Calculated properties

r²SCAN+rVV10 predicts that a-Hf0.76Mg0.19La0.05O1.79 (remark: a learned potential made the glass) has a harmonic heat capacity (500 K) of 0.354 J/(g K) and a harmonic heat capacity (600 K) of 0.365 J/(g K).
r²SCAN+rVV10 gives amorphous Si44B37P19 oxide (remark: a learned potential made the glass) a harmonic heat capacity (500 K) of 1.03 J/(g K) and a harmonic heat capacity (600 K) of 1.11 J/(g K).
r²SCAN+rVV10 gives a-Sn0.36In0.28Zn0.18Zr0.18O1.68 (remark: a learned potential made the glass) a harmonic heat capacity (100 K) of 0.172 J/(g K), a harmonic heat capacity (150 K) of 0.255 J/(g K), a harmonic heat capacity (200 K) of 0.318 J/(g K), a harmonic heat capacity (250 K) of 0.365 J/(g K), a harmonic heat capacity (300 K) of 0.398 J/(g K) and a harmonic heat capacity (400 K) of 0.441 J/(g K).
r²SCAN+rVV10 predicts that a-Ge0.4Se0.35Ga0.25 (remark: a learned potential made the glass) has a harmonic heat capacity (100 K) of 0.220 J/(g K), a harmonic heat capacity (150 K) of 0.272 J/(g K), a harmonic heat capacity (200 K) of 0.296 J/(g K), a harmonic heat capacity (250 K) of 0.310 J/(g K), a harmonic heat capacity (300 K) of 0.317 J/(g K) and a harmonic heat capacity (400 K) of 0.325 J/(g K).
r²SCAN+rVV10 predicts that amorphous zirconium lanthanum oxynitride (La/(Zr+La) = 0.46, N/(N+O) = 0.11) (remark: a learned potential made the glass) has a harmonic heat capacity (100 K) of 0.173 J/(g K), a harmonic heat capacity (150 K) of 0.255 J/(g K), a harmonic heat capacity (200 K) of 0.314 J/(g K), a harmonic heat capacity (250 K) of 0.355 J/(g K), a harmonic heat capacity (300 K) of 0.384 J/(g K) and a harmonic heat capacity (400 K) of 0.419 J/(g K).
r²SCAN+rVV10 gives amorphous Hf62Ta22Si16 oxide (remark: a learned potential made the glass) a harmonic heat capacity (100 K) of 0.125 J/(g K), a harmonic heat capacity (150 K) of 0.185 J/(g K), a harmonic heat capacity (200 K) of 0.233 J/(g K), a harmonic heat capacity (250 K) of 0.270 J/(g K), a harmonic heat capacity (300 K) of 0.298 J/(g K) and a harmonic heat capacity (400 K) of 0.336 J/(g K).
r²SCAN+rVV10 gives amorphous Si64C20H8N8 at 2.433 g/cm³ (remark: a learned potential made the glass) a harmonic heat capacity (500 K) of 0.955 J/(g K) and a harmonic heat capacity (600 K) of 1.00 J/(g K).
r²SCAN+rVV10 gives a-Si0.61Ba0.39O1.61 (remark: a learned potential made the glass) a harmonic heat capacity (100 K) of 0.217 J/(g K), a harmonic heat capacity (150 K) of 0.299 J/(g K), a harmonic heat capacity (200 K) of 0.364 J/(g K), a harmonic heat capacity (250 K) of 0.416 J/(g K), a harmonic heat capacity (300 K) of 0.458 J/(g K) and a harmonic heat capacity (400 K) of 0.521 J/(g K).
r²SCAN+rVV10 predicts that amorphous Hf82Lu18 oxide (remark: a learned potential made the glass) has a harmonic heat capacity (500 K) of 0.313 J/(g K) and a harmonic heat capacity (600 K) of 0.323 J/(g K).
r²SCAN+rVV10 gives amorphous La59Hf31Pb5Te5 oxide (remark: a learned potential made the glass) a harmonic heat capacity (500 K) of 0.339 J/(g K) and a harmonic heat capacity (600 K) of 0.347 J/(g K).
r²SCAN+rVV10 gives amorphous Si74Al26 oxide (remark: a learned potential made the glass; the cells have voids) a harmonic heat capacity (100 K) of 0.263 J/(g K), a harmonic heat capacity (150 K) of 0.417 J/(g K), a harmonic heat capacity (200 K) of 0.548 J/(g K), a harmonic heat capacity (250 K) of 0.657 J/(g K), a harmonic heat capacity (300 K) of 0.748 J/(g K) and a harmonic heat capacity (400 K) of 0.887 J/(g K).
r²SCAN+rVV10 predicts that amorphous In79Zn21 oxide (remark: a learned potential made the glass) has a harmonic heat capacity (500 K) of 0.432 J/(g K) and a harmonic heat capacity (600 K) of 0.443 J/(g K).